Calculated properties

We ran PBE+D3(BJ) on a sheet of Bi2Sb2S3Te3 in Cm (1 layer) and found that its mean distance to the nearest neighbour is 2.818 Å, its height between the outermost atoms is 7.271 Å, its lattice constant a is 4.122 Å and its lattice constant b is 7.132 Å.
We ran SevenNet-0 (machine-learned potential) on an alpha-ThSiO4(110) slab (slab thickness = 10.1 Å) and found that its surface energy is 1.11 J/m².
We ran HSE on neutral silicon on the tin site in SnSi3 in No. 164 (32-atom simulation cell) and found that its computed widest gap near the Fermi level is 0.564 eV and its computed gap between filled and empty levels is 0.564 eV.
We ran GGA-PBE on an ε-SnAg3(100) slab in No. 59 (slab thickness = 7.2 Å) and found that its density of states within about 0.2 eV of the Fermi level is 0.303 states/eV per atom.
When GaIn5AsSb5 in No. 8 is calculated with GGA-PBE, the volume is 34.2 Å³ per atom.
When the (11-20) surface of CoAgAl in P3m1 (5.6 Å film) is calculated with GGA-PBE, the mean distance to the nearest neighbour is 2.451 Å, the distance between the film's outermost nuclei is 4.399 Å and the shortest distance between two atoms is 2.312 Å.
We ran LDA on a zinc atom occupying a scandium lattice site in Al5ScN6 in No. 146 (substituted fraction x = 1/4) and found that its lattice constant a is 5.485 Å, its lattice constant c is 14.79 Å, its mean distance from the doped site to its 4 nearest neighbours is 2.005 Å and its change in volume per atom is -0.609 %.
When a TiS2(110) slab in No. 122 (slab thickness = 5.7 Å) is calculated with GGA-PBEsol (remark: doubtful: the cells may differ in a second way, such as a distortion that only some of them made, so their differences needn't come from the stated change), the mean distance to the nearest neighbour is 2.282 Å, the distance between the film's outermost nuclei is 3.166 Å and the shortest distance between two atoms is 2.279 Å.
When ScKBr4 in No. 65 is calculated with MACE-MPA-0 (machine-learned potential), the volume is 38.3 Å³ per atom.
We ran RPBE on La2TiBiO6 in R3 and found that its largest spin moment on one atom is 0.514 μB.
When a w-BN(11-20) slab (slab thickness = 5.1 Å) is calculated with r²SCAN, the electron affinity is 2.28 eV. When BN (cubic, F-43m) is measured, the electron affinity is -0.3 eV.
When an isolated sheet of SnHf2S3Se3 in No. 8 (layer number N = 1) is calculated with PBE+D3(BJ), the mean distance to the nearest neighbour is 2.591 Å, the height between the outermost atoms is 3.406 Å, the lattice constant a is 3.697 Å and the lattice constant b is 19.20 Å.